Mg-Sc-Ni compound MgScNi4 [F-43m] | HSE | DOS near EF (about ±0.4 eV) 0.460 states/eV per atom
Ag2Al [Cmcm] | HSE | DOS near EF (about ±0.4 eV) 0.235 states/eV per atom
Mn2CoRu3Sn2 [Fmmm] | r²SCAN | DOS near EF (about ±0.4 eV) 0.694 states/eV per atom | near-EF spin polarization 7.34 % | highest phonon frequency at q = 0 for the cell used in the calculation 278.9 cm⁻¹ | largest atomic spin magnetic moment 3.772 μ_B | MnCo2Sn–MnRu2Sn mixing energy (P4/mmm endmembers as reference) 25.73 meV per atom
La2PBr2 [C2/m] | vdW-DF-cx | DOS near EF (about ±0.4 eV) 0.311 states/eV per atom
trimanganese silicide [P4/mmm] | GGA-PBEsol | DOS near EF (about ±0.4 eV) 1.251 states/eV per atom
SrCaRu2SiGe [P4mm] | optB88-vdW | DOS near EF (about ±0.4 eV) 0.437 states/eV per atom
VAu [P2/m] | DFT-LDA (remark: doubtful: the cells may differ in a second way, such as a distortion that only some of them made, so their differences needn't come from the stated change) | DOS near EF (about ±0.4 eV) 1.130 states/eV per atom
Mg2Pt2Ga [C2/m] | SG4 | DOS near EF (about ±0.4 eV) 0.320 states/eV per atom
Ca-Mg-Pd-Pt compound CaMg2PdPt [Cmcm] | HSE | DOS near EF (about ±0.4 eV) 0.300 states/eV per atom | CaMg2Pt2–CaMg2Pd2 mixing energy (I4/mmm endmembers as reference) -1.809 meV per atom
scandium niobium oxide Sc3NbO [Pm-3m] | optB88-vdW | DOS near EF (about ±0.4 eV) 1.075 states/eV per atom
YAg2Ga2 [Fmmm] | HSE | DOS near EF (about ±0.4 eV) 0.421 states/eV per atom
Sc-Hf-Ni compound ScHfNi2 [Cmmm] | DFT-LDA | DOS near EF (about ±0.4 eV) 0.854 states/eV per atom
yttrium zirconium titanium nitride Y3ZrTi2N6 [C2/m] | HSE | DOS near EF (about ±0.4 eV) 0.248 states/eV per atom | highest phonon frequency at q = 0 for the cell used in the calculation 611.1 cm⁻¹ | YTiN2–YZrN2 mixing energy (R-3m endmembers as reference) 16.93 meV per atom
1T-HfTe2 [P-3m1] | r2SCAN+D3(BJ) | DOS near EF (about ±0.4 eV) 0.206 states/eV per atom
Sn5PbC4Ge2 [P1] | r²SCAN | DOS near EF (about ±0.4 eV) 0.074 states/eV per atom | highest phonon frequency at q = 0 for the cell used in the calculation 574.2 cm⁻¹ | Pb3C2Ge–Sn3C2Ge mixing energy (Imm2 endmembers as reference) 3.933 meV per atom
TaNi2Al3 [P4/mmm] | GGA-PBEsol | DOS near EF (about ±0.4 eV) 0.417 states/eV per atom
Cr-Ni compound CrNi5 [Cmmm] | r²SCAN | DOS near EF (about ±0.4 eV) 1.107 states/eV per atom | near-EF spin polarization -1.20 % | largest atomic spin magnetic moment 2.482 μ_B
Ti2Si2O7 [C2/m] | AM05 | DOS near EF (about ±0.4 eV) 0.485 states/eV per atom | near-EF spin polarization 51.40 % | largest atomic spin magnetic moment 0.737 μ_B
YbCo2Ge2 [I4/mmm] | HSE | DOS near EF (about ±0.4 eV) 0.292 states/eV per atom
lanthanum iron silicide LaFeSi3 [Fmm2] | r2SCAN+SOC | DOS near EF (about ±0.4 eV) 0.438 states/eV per atom
Ta-Nb-W-Mo compound TaNbW8Mo2 [P-1] | GGA-PBEsol | DOS near EF (about ±0.4 eV) 0.419 states/eV per atom | Hill shear modulus 136.9 GPa | polycrystalline Young's modulus (Hill) 355.4 GPa | highest phonon frequency at q = 0 for the cell used in the calculation 264.5 cm⁻¹ | NbW4Mo–TaW4Mo mixing energy (C2/m endmembers as reference) 0.061 meV per atom | isotropic Poisson ratio (VRH) 0.298
Y6AlGaN2 [Fm-3m] | r²SCAN | DOS near EF (about ±0.4 eV) 0.374 states/eV per atom | highest phonon frequency at q = 0 for the cell used in the calculation 441.3 cm⁻¹ | Y3GaN–Y3AlN mixing energy (Pm-3m endmembers as reference) 0.127 meV per atom
tantalum tungsten nitride TaW2N3 [P31m] | vdW-DF2 | DOS near EF (about ±0.4 eV) 0.660 states/eV per atom
Ti-Nb-Ni compound Ti2NbNi [Cmmm] | WC | DOS near EF (about ±0.4 eV) 1.184 states/eV per atom